Calculated properties

Q: What does HSE give for Kr_i[0] in Hf6NS (P-31c) (32-site supercell, all Δμ = 0 relative to the elemental phases) (remark: doubtful: it includes the strain energy of another functional's geometry)?
A: The formation energy E_f is 6.8 eV.

Task: estimate the r²SCAN result for a neutral Hf vacancy (13-fold site) in Hf6PtIn2 (P-62m) (27-atom cell, from the pure elements).
Answer: formation energy E_f 2.4 eV

Q: What does HSE give for a neutral As vacancy in KNa2AsS4 (I-42m) (32-atom cell, from the pure elements) (remark: doubtful: it includes the strain energy of another functional's geometry)?
A: The formation energy E_f is 5.6 eV.

Q: What does MS-B86bl give for Cu_Al[0] (8-fold site) in Al4CuCo3 (P4/mmm) (32-site supercell, all Δμ = 0 relative to the elemental phases) (remark: doubtful: it includes the strain energy of another functional's geometry)?
A: The formation energy E_f is 1.7 eV.

Task: estimate the r²SCAN result for Pd_La[0] (12-fold site) in Pd5La2Ge2 (P4/mmm) (36-site supercell, all Δμ = 0 relative to the elemental phases).
Answer: formation energy E_f 2.8 eV

Task: estimate the SevenNet-0 (machine-learned potential) result for V_Ti[0] (site 3 of 4) in In2ZnTi9 (P4/mmm) (24-site supercell, all Δμ = 0 relative to the elemental phases).
Answer: formation energy E_f 1.4 eV

Task: estimate the MACE-MPA-0 (machine-learned potential) result for a neutral Ni vacancy (site 2 of 4) in Ti2Ni9Zn (P4/mmm) (48-atom cell, from the pure elements).
Answer: formation energy E_f 1.9 eV

Q: What does MACE-MPA-0 (machine-learned potential) give for V_Pr[0] in PrSr2SbO6 (P21/c) (40-site supercell, all Δμ = 0 relative to the elemental phases)?
A: The formation energy E_f is 10.4 eV.

Task: estimate the r²SCAN result for La_Ba[0] in LaBaO (P4/nmm) (24-site supercell, all Δμ = 0 relative to the elemental phases).
Answer: formation energy E_f 0.8 eV

Q: What does r²SCAN give for Sb_i[0] in In4AsSb3 (Pm) (32-site supercell, all Δμ = 0 relative to the elemental phases)?
A: The formation energy E_f is 2.2 eV.

Task: estimate the r²SCAN+SOC result for V_Sn[0] in Bi5Sn2Sr4 (P-1) (33-site supercell, all Δμ = 0 relative to the elemental phases) (remark: doubtful: it includes the strain energy of another functional's geometry).
Answer: formation energy E_f 0.5 eV

Task: estimate the GGA-PBEsol result for Pd_Mg[0] in BiPdMg2 (P4/mmm) (32-site supercell, all Δμ = 0 relative to the elemental phases).
Answer: formation energy E_f 0.3 eV

Q: What does vdW-DF3-opt1 give for Au_Ta[0] in AuTaHf2 (P4/mmm) (32-site supercell, all Δμ = 0 relative to the elemental phases) (remark: doubtful: it includes the strain energy of another functional's geometry)?
A: The formation energy E_f is -0.7 eV.

Q: What does r²SCAN give for V_W[0] in Mo5WN3 (P3m1) (36-site supercell, all Δμ = 0 relative to the elemental phases)?
A: The formation energy E_f is 1.8 eV.

Q: What does SevenNet-0 (machine-learned potential) give for Si_Ge[0] (site 3 of 3) in Ge3Si (Pmc21) (32-site supercell, μ_Ge at the Ge-rich limit)?
A: The formation energy E_f is 0.0 eV.

Task: estimate the SevenNet-l3i5 (machine-learned potential) result for Nb_Ti[0] in NbTiSi2As2 (P4mm) (24-site supercell, all Δμ = 0 relative to the elemental phases).
Answer: formation energy E_f 0.2 eV

Q: What does PET-OMat-S (machine-learned potential) give for V_Ca[0] (11-fold site) in PtCa2Ge2 (C2/m) (30-site supercell, all Δμ = 0 relative to the elemental phases)?
A: The formation energy E_f is 2.7 eV.

Q: What does GGA-PBEsol give for a neutral La vacancy in La2YO3 (P-3m1) (24-atom cell, from the pure elements)?
A: The formation energy E_f is 1.7 eV.

Q: What does r²SCAN+D3(BJ) give for V_W[0] in RuWTi2 (P4/mmm) (32-site supercell, all Δμ = 0 relative to the elemental phases)?
A: The formation energy E_f is 2.7 eV.

Q: What does GAM give for V_Tl[0] (site 2 of 3) in Tl9Pd13 (P-3m1) (44-site supercell, μ_Tl at the Tl-rich limit) (remark: doubtful: it includes the strain energy of another functional's geometry)?
A: The formation energy E_f is 0.9 eV.

Q: What does optPBE-vdW give for a neutral Ru vacancy in Sr2RuGa3 (P63/mmc) (36-atom cell, from the pure elements) (remark: doubtful: it includes the strain energy of another functional's geometry)?
A: The formation energy E_f is 1.5 eV.

Q: What does r²SCAN give for a neutral Cu interstitial in BaFeS2O8 (P-3) (36-atom cell, from the pure elements)?
A: The formation energy E_f is 3.1 eV.

Task: estimate the PET-MAD-S 1.6 (machine-learned potential) result for V_Pd[0] in CdPd (P4/mmm) (32-site supercell, μ_Pd at the Pd-rich limit).
Answer: formation energy E_f 1.2 eV

Q: What does MS0 give for V_Ta[0] (14-fold site) in Cr3Ta4 (P6/mmm) (28-site supercell, μ_Cr at the Cr-rich limit) (remark: doubtful: it includes the strain energy of another functional's geometry)?
A: The formation energy E_f is 3.5 eV.

Q: What does HSE give for V_Se[0] (site 2 of 2) in Cu4La4O4SSe3 (P4mm) (32-site supercell, all Δμ = 0 relative to the elemental phases)?
A: The formation energy E_f is 3.1 eV.

Q: What does GGA-PBEsol give for a neutral Cr vacancy (next to 4 Cr and 4 V) in VCr3 (Cmcm) (32-atom cell, V-rich)?
A: The formation energy E_f is 3.1 eV.

Task: estimate the r²SCAN result for a neutral Ta-on-Cu antisite (next to 3 Cu, 8 Ni and 1 Ta) in TaNi6Cu5 (P2/m) (24-atom cell, from the pure elements).
Answer: formation energy E_f -0.6 eV

Task: estimate the HSE result for a neutral Ga interstitial in Zr5Ga2Sb (Fmmm) (32-atom cell, from the pure elements) (remark: doubtful: it includes the strain energy of another functional's geometry).
Answer: formation energy E_f 1.2 eV

Q: What does r²SCAN give for N_i[0] in FeMnScB2 (I-4m2) (25-site supercell, all Δμ = 0 relative to the elemental phases) (remark: doubtful)?
A: The formation energy E_f is -0.4 eV.

Task: estimate the GGA-PBEsol result for Rh_P[0] in Rh2LaP2 (P3221) (30-site supercell, all Δμ = 0 relative to the elemental phases).
Answer: formation energy E_f 2.4 eV

Task: estimate the GGA-PBEsol result for a neutral Ga vacancy in Sr2Pt2GaAl (C2/c) (24-atom cell, from the pure elements).
Answer: formation energy E_f 1.6 eV

Q: What does optB88-vdW give for Ga_Ir[0] (site 1 of 2) in GaIr4Sc5 (P4/mmm) (40-site supercell, all Δμ = 0 relative to the elemental phases) (remark: doubtful: it includes the strain energy of another functional's geometry)?
A: The formation energy E_f is 1.1 eV.